formula & space group & lab value & method & superconducting temperature by anisotropic Eliashberg theory [K] \\
\hline
CaLaSb & I4/mmm & - & anisotropic Eliashberg theory in PBEsol & 0.0 \\
PtSi$_{3}$Sr & I4mm & - & anisotropic Eliashberg theory in PBEsol & 0.8 \\
AcCuO₃ & Pm3̄m, No. 221 & - & anisotropic Eliashberg theory in PBEsol & 0.0 \\
Nb$_{5}$W & P4/mmm & - & anisotropic Eliashberg theory in PBEsol & 8.3 \\
BaRaSb & I4/mmm & - & anisotropic Eliashberg theory in PBEsol & 2.0 \\
AcH$_{3}$Pd & Pm-3m & - & anisotropic Eliashberg theory in PBEsol & 0.5 \\
TlIn3Te2 & P3m1 & - & anisotropic Eliashberg theory in PBEsol & 1.2 \\
Cd$_{6}$In$_{5}$ & P4/mmm & - & anisotropic Eliashberg theory in PBEsol & 2.1 \\
N$_{4}$OTi$_{5}$ & R-3m & - & anisotropic Eliashberg theory in PBEsol & 21.2 \\
LaPtSi & P63/mmc & LaPtSi (tI12, I41md): superconducting temperature 3.48 K & anisotropic Eliashberg theory in PBEsol & 8.9 \\
MoTcW$_{2}$ & Fm-3m & - & anisotropic Eliashberg theory in PBEsol & 9.5 \\
BaCuS$_{4}$ & P4/m & - & anisotropic Eliashberg theory in PBEsol & 0.0 \\
Sr2C6P & P-3m1 & - & anisotropic Eliashberg theory in PBEsol & 0.0 \\
cubic Laves phase Al$_{2}$Lu & - & superconducting temperature 1.02 K (C15 (Cu2Mg type)) & anisotropic Eliashberg theory in PBEsol & 0.2 \\
BaPd2P4 & I4/mmm & - & anisotropic Eliashberg theory in PBEsol & 0.2 \\
CoSi$_{2}$Y & Cmcm & - & anisotropic Eliashberg theory in PBEsol & 1.2 \\
TcSn2 & I4/m & - & anisotropic Eliashberg theory in PBEsol & 0.1 \\
BaH$_{2}$Pd & P4/mmm & - & anisotropic Eliashberg theory in PBEsol & 1.3 \\
LiMgPtSb & F-43m & - & anisotropic Eliashberg theory in PBEsol & 0.0 \\
Ga$_{2}$HLaRu$_{2}$ & P4/mmm & - & anisotropic Eliashberg theory in PBEsol & 16.4 \\
C$_{4}$Y & Cmcm & - & anisotropic Eliashberg theory in PBEsol & 0.3 \\
LuRu$_{2}$Si$_{2}$ & I4/mmm & - & anisotropic Eliashberg theory in PBEsol & 0.0 \\
BiC$_{2}$PbTi$_{4}$ & P-6m2 & - & anisotropic Eliashberg theory in PBEsol & 0.2 \\
hafnium monohydride & P4$_{2}$/mmc & - & anisotropic Eliashberg theory in PBEsol & 0.0 \\
Li$_{2}$Rh & P6/mmm & - & anisotropic Eliashberg theory in PBEsol & 0.0 \\
NiSc & Pm-3m & - & anisotropic Eliashberg theory in PBEsol & 0.0 \\
Ga$_{2}$Ir$_{3}$La & P6/mmm & - & anisotropic Eliashberg theory in PBEsol & 10.5 \\
Rh2CuH3 & P-3m1 & - & anisotropic Eliashberg theory in PBEsol & 0.4 \\
Ba$_{2}$Br$_{2}$CuS$_{2}$ & I4/mmm & - & anisotropic Eliashberg theory in PBEsol & 0.0 \\
potassium hexaboride & Pm-3m & - & anisotropic Eliashberg theory in PBEsol & 12.2 \\
BaTl3 & Cmcm & - & anisotropic Eliashberg theory in PBEsol & 1.7 \\
La$_{5}$Mg & R32 & - & anisotropic Eliashberg theory in PBEsol & 5.6 \\